Simulation summary

We ran r²SCAN on La₂MgMnSe₅ (Cmc2₁, orthorhombic) and found that its band centre from the valence band top (filled shells, Se 4p) is -2.35 eV. We ran r2SCAN+rVV10 on demicheleite-(Br) (BiSBr) (Pnma, orthorhombic) and found that its band centre from the valence band top (filled shells, Br 4p) is -1.65 eV. We ran r²SCAN on ordered Y₂CSe₀.₅S₀.₅ (P6̄m2, hexagonal) and found that its band centre from the valence band top (filled shells, S 3p) is -3.53 eV. We ran r2SCAN+rVV10 on KTl₂AgCl₄ (Imma, orthorhombic) and found that its band centre from the valence band top (filled shells, Ag 4d) is -1.75 eV, its electrons per atom (filled shells, Cl 3p) is 5.6 and its band centre from the valence band top (filled shells, Cl 3p) is -2.37 eV. When FrAuUTe₃ (Cmcm, orthorhombic) is calculated with r2SCAN+rVV10, the band centre from the valence band top (filled shells, Te 5s) is -10.75 eV, the electrons per atom (filled shells, Te 5p) is 4.5 and the band centre from the valence band top (filled shells, Te 5p) is -2.14 eV. We ran r2SCAN+rVV10 on Cs₂CeAg₂S₄ (C2/m, monoclinic) and found that its band centre from the valence band top (filled shells, Ce 4f) is -1.10 eV, its electrons per atom (filled shells, S 3p) is 4.8 and its band centre from the valence band top (filled shells, S 3p) is -2.23 eV. We ran r²SCAN on TlCoRhSe₃ (P2₁/m, monoclinic) and found that its band centre from the valence band top (filled shells, Rh 4d) is -2.81 eV, its electrons per atom (filled shells, Se 4p) is 4.5 and its band centre from the valence band top (filled shells, Se 4p) is -3.56 eV. When Cs₃Bi₇Se₁₂ (Cm, monoclinic) is calculated with r2SCAN+rVV10, the band centre from the valence band top (filled shells, Se 4p) is -2.19 eV. We ran r2SCAN+rVV10 on CsKSiSe₂S (C2/m, monoclinic) and found that its band centre from the valence band top (filled shells, Se 4p) is -1.15 eV, its electrons per atom (filled shells, S 3p) is 4.7 and its band centre from the valence band top (filled shells, S 3p) is -2.88 eV. We ran r2SCAN+rVV10 on CeAgCl₆ (C2/m, monoclinic) and found that its band centre from the valence band top (filled shells, Cl 3p) is -1.90 eV. We ran r2SCAN+rVV10 on Ag₂BiCl₅ (C2/c, monoclinic) and found that its band centre from the valence band top (filled shells, Cl 3p) is -2.91 eV. When Gd(SH)S (P2₁/m, monoclinic) is calculated with r²SCAN, the band centre from the valence band top (filled shells, S 3p) is -1.94 eV. When Cs₄Ga₂Se₅ (P1̄, triclinic) is calculated with r2SCAN+rVV10, the band centre from the valence band top (filled shells, Se 4p) is -1.28 eV. When SrLaAgSe₃ (Pnma, orthorhombic) is calculated with r2SCAN+rVV10, the band centre from the valence band top (filled shells, Se 4p) is -1.92 eV. We ran r2SCAN+U on Cs2LiUCl6 (Fm-3m) and found that its band centre from the valence band top (filled shells, Cl 3p) is -4.14 eV. We ran r2SCAN+rVV10 on Cs₄SnBr₆ (R3̄c, rhombohedral) and found that its band centre from the valence band top (filled shells, Br 4p) is -1.83 eV.